SCAN gives InGa2AlP4 (Amm2, orthorhombic) a calculated energy band gap of 1.59 eV.